{"compound": "As4Fe4KNa", "space_group": "Cmmm", "system": "non-spin-polarized", "method": "DFT (PBE)", "remark": "doubtful", "lattice constant a [Å]": 5.379, "lattice constant b [Å]": 13.03, "lattice constant c [Å]": 5.380}
{"compound": "ordered W0.5Mo0.5Ru3", "space_group": "P-6m2", "system": "(0001)-plane biaxial strain: +1%", "method": "DFT (PBEsol)", "lattice constant a [Å]": 5.495, "lattice constant c [Å]": 4.290, "density [g/cm³]": 13.12, "mean distance to the nearest neighbour [Å]": 2.667, "shortest distance from Ru to its first shell of neighbours [Å]": 2.666, "longest distance from Ru to its first shell of neighbours [Å]": 2.755}
{"compound": "ZrPtS4", "space_group": "C2/m", "system": "+0.75% biaxial strain in the (100) plane", "method": "PBE+D3(BJ)", "lattice constant a [Å]": 12.54, "lattice constant b [Å]": 3.616, "lattice constant c [Å]": 5.897, "density [g/cm³]": 5.662, "mean distance to the nearest neighbour [Å]": 2.451, "shortest distance from S to its first shell of neighbours [Å]": 2.428}
{"compound": "Pb2HfSnO6", "space_group": "Fm-3m", "system": "at 4.5 GPa", "method": "r2SCAN meta-GGA", "lattice constant a [Å]": 8.132, "density [g/cm³]": 9.976, "mean distance to the nearest neighbour [Å]": 2.198, "mean distance from the Pb site to its 12 nearest neighbours [Å]": 2.875}